DFT results

AlTaO4 (C2/m); r²SCAN; ε<sub>s</sub>: 11.1